r²SCAN predicts that a sheet of VSnSSe3 [Pm] (1 layer) has a workfunction of 5.82 eV. EAM (force field) gives tetragonal AuPt5 [P4/mmm] an atomic volume of 16.0 Å³/atom. PBEsol+DMFT predicts that the Nb_Ta defect in tetragonal IrTa [P4/mmm] (dopant: Nb, 25%) has a highest long-lived on-site d-electron moment in the paramagnetic (PM) phase of 0.089 μ_B and a highest instantaneous on-site magnetic moment of the d electrons of 1.711 μ_B. HSE gives hexagonal Ni6Si4Ti [P-6m2] an atomic volume of 11.6 Å³/atom.